DFT results

## rhombohedral Hf2Nb2TiC5 (R3m)
PBE results
remark: doubtful: it includes the strain energy of another functional's geometry
formation energy: -0.83 eV per atom

## ZrS2, two-dimensional structure, uniaxial strain of +1% parallel to the shortest primitive vector
r2SCAN results
ionization energy: 6.80 eV

## trigonal AlScO3 (P3m1), external pressure of 4.5 GPa
r2SCAN results
hole mass (harmonic mean over directions): 1.706 m_e

## YRe2SiC (Cmcm), +3.6% shear strain between [010] and [001]
PET-OMat-S (machine-learned potential) results
energy relative to the unstrained cell: 4.443 meV/atom
shear stress: 2.576 GPa